Simulation summary

compound  symmetry  case  functional  result
RhPSe  #198  -  GGA-PBEsol  energy at which optical absorption first reaches 10 per micrometre 1.677 eV; reflectivity R(λ = 589 nm) 52.20 %; index of refraction n for 589 nm light 5.411; extinction coefficient at 589 nm 2.045; index of refraction n for 193 nm light 1.212; extinction coefficient at 193 nm 2.012
B8C4SeS3  #5  -  HSE06  energy at which optical absorption first reaches 10 per micrometre 5.054 eV; reflectivity R(λ = 589 nm) 20.93 %; index of refraction n for 589 nm light 2.686; extinction coefficient at 589 nm 0.001; index of refraction n for 193 nm light 3.830; extinction coefficient at 193 nm 0.611
Mg2AgGaSeS3  #8  -  HSE06  energy at which optical absorption first reaches 10 per micrometre 4.141 eV; reflectivity R(λ = 589 nm) 14.78 %; index of refraction n for 589 nm light 2.249; extinction coefficient at 589 nm 0.000; index of refraction n for 193 nm light 2.642; extinction coefficient at 193 nm 1.010
NbO2I  #62  -  r2SCAN+D3(BJ)  energy at which optical absorption first reaches 10 per micrometre 2.522 eV; reflectivity R(λ = 589 nm) 22.50 %; index of refraction n for 589 nm light 2.774; extinction coefficient at 589 nm 0.273; index of refraction n for 193 nm light 1.891; extinction coefficient at 193 nm 1.466
SrCaZr2O6  #31  -  MS0  energy at which optical absorption first reaches 10 per micrometre 4.863 eV; reflectivity R(λ = 589 nm) 12.64 %; index of refraction n for 589 nm light 2.103; extinction coefficient at 589 nm 0.000; index of refraction n for 193 nm light 2.429; extinction coefficient at 193 nm 1.097
Cs2Sr4BiSbO10  #12  -  mBJ  energy at which optical absorption first reaches 10 per micrometre 3.624 eV; reflectivity R(λ = 589 nm) 9.568 %; index of refraction n for 589 nm light 1.896; extinction coefficient at 589 nm 0.000; index of refraction n for 193 nm light 1.998; extinction coefficient at 193 nm 0.787
LiHfRhPb  F-43m  -  ωB97X  energy at which optical absorption first reaches 10 per micrometre 5.793 eV; reflectivity R(λ = 589 nm) 26.11 %; index of refraction n for 589 nm light 3.090; extinction coefficient at 589 nm 0.000; index of refraction n for 193 nm light 5.992; extinction coefficient at 193 nm 1.803
AgH4WNS4  I-4  As substituting for N, 1 in 4  r2SCAN+D3(BJ)  energy at which optical absorption first reaches 10 per micrometre 2.207 eV; reflectivity R(λ = 589 nm) 29.09 %; index of refraction n for 589 nm light 3.335; extinction coefficient at 589 nm 0.149; index of refraction n for 193 nm light 1.840; extinction coefficient at 193 nm 1.228
Sn2Pb3STe4  Imm2  -  PBEsol0  energy at which optical absorption first reaches 10 per micrometre 1.638 eV; reflectivity R(λ = 589 nm) 55.90 %; index of refraction n for 589 nm light 6.469; extinction coefficient at 589 nm 1.699; index of refraction n for 193 nm light 1.022; extinction coefficient at 193 nm 1.627
ZnCd3Se4  #38  -  GGA-PBEsol  energy at which optical absorption first reaches 10 per micrometre 2.511 eV; index of refraction n for 193 nm light 2.100; extinction coefficient at 193 nm 1.931
Mg2Hg3SSe4  #8  -  r²SCAN  energy at which optical absorption first reaches 10 per micrometre 2.049 eV; reflectivity R(λ = 589 nm) 24.27 %; index of refraction n for 589 nm light 2.845; extinction coefficient at 589 nm 0.494; index of refraction n for 193 nm light 2.153; extinction coefficient at 193 nm 1.553
cobalt arsenic sulfide  #198  -  DSH  energy at which optical absorption first reaches 10 per micrometre 2.519 eV; reflectivity R(λ = 589 nm) 41.68 %; index of refraction n for 589 nm light 4.643; extinction coefficient at 589 nm 0.001; index of refraction n for 193 nm light 1.838; extinction coefficient at 193 nm 2.674
Zn2SnSe4  P-42m  -  HSE06  energy at which optical absorption first reaches 10 per micrometre 2.861 eV; reflectivity R(λ = 589 nm) 21.28 %; index of refraction n for 589 nm light 2.704; extinction coefficient at 589 nm 0.141; index of refraction n for 193 nm light 2.342; extinction coefficient at 193 nm 1.796
CuGaBr4  C2  -  HSE06  energy at which optical absorption first reaches 10 per micrometre 3.937 eV; reflectivity R(λ = 589 nm) 11.70 %; index of refraction n for 589 nm light 2.040; extinction coefficient at 589 nm 0.000; index of refraction n for 193 nm light 2.200; extinction coefficient at 193 nm 0.735
La6AgAuO12  #12  -  r²SCAN  energy at which optical absorption first reaches 10 per micrometre 2.588 eV; reflectivity R(λ = 589 nm) 18.84 %; index of refraction n for 589 nm light 2.517; extinction coefficient at 589 nm 0.194; index of refraction n for 193 nm light 2.345; extinction coefficient at 193 nm 1.000
CsTlK2S2  #31  -  TASK  energy at which optical absorption first reaches 10 per micrometre 3.833 eV; reflectivity R(λ = 589 nm) 11.44 %; index of refraction n for 589 nm light 2.022; extinction coefficient at 589 nm 0.000; index of refraction n for 193 nm light 1.661; extinction coefficient at 193 nm 0.764
Ga2Al3InN6  #1  -  r²SCAN  energy at which optical absorption first reaches 10 per micrometre 4.084 eV; reflectivity R(λ = 589 nm) 15.95 %; index of refraction n for 589 nm light 2.330; extinction coefficient at 589 nm 0.000; index of refraction n for 193 nm light 2.950; extinction coefficient at 193 nm 0.965
AgLiCdSiS4  #82  -  r²SCAN  energy at which optical absorption first reaches 10 per micrometre 3.528 eV; reflectivity R(λ = 589 nm) 17.92 %; index of refraction n for 589 nm light 2.468; extinction coefficient at 589 nm 0.000; index of refraction n for 193 nm light 2.289; extinction coefficient at 193 nm 1.401
kononovite (NaMgSO4F)  -  -  GGA-PBEsol  energy at which optical absorption first reaches 10 per micrometre 7.645 eV; reflectivity R(λ = 589 nm) 5.339 %; index of refraction n for 589 nm light 1.601; extinction coefficient at 589 nm 0.000; index of refraction n for 193 nm light 1.813; extinction coefficient at 193 nm 0.004
HfTiSnS6  #8  -  TM  energy at which optical absorption first reaches 10 per micrometre 1.496 eV; reflectivity R(λ = 589 nm) 36.94 %; index of refraction n for 589 nm light 3.424; extinction coefficient at 589 nm 1.465; index of refraction n for 193 nm light 2.188; extinction coefficient at 193 nm 1.915
FrCuF3  I4/mcm  Ga substituting for Cu, 1 in 6  r²SCAN  energy at which optical absorption first reaches 10 per micrometre 0.334 eV; reflectivity R(λ = 589 nm) 0.615 %; index of refraction n for 589 nm light 1.167; extinction coefficient at 589 nm 0.032; index of refraction n for 193 nm light 1.783; extinction coefficient at 193 nm 0.152
MgBe3Ge4P8  #5  -  r²SCAN  energy at which optical absorption first reaches 10 per micrometre 2.667 eV; reflectivity R(λ = 589 nm) 32.18 %; index of refraction n for 589 nm light 3.621; extinction coefficient at 589 nm 0.059; index of refraction n for 193 nm light 1.730; extinction coefficient at 193 nm 2.794
Sc4SiGe3O14  #166  -  GGA-PBEsol  energy at which optical absorption first reaches 10 per micrometre 4.591 eV; reflectivity R(λ = 589 nm) 14.96 %; index of refraction n for 589 nm light 2.261; extinction coefficient at 589 nm 0.000; index of refraction n for 193 nm light 2.393; extinction coefficient at 193 nm 1.252
RuOs2P12  P-1  -  MGGAC  energy at which optical absorption first reaches 10 per micrometre 2.517 eV; reflectivity R(λ = 589 nm) 37.38 %; index of refraction n for 589 nm light 4.146; extinction coefficient at 589 nm 0.074; index of refraction n for 193 nm light 2.577; extinction coefficient at 193 nm 2.906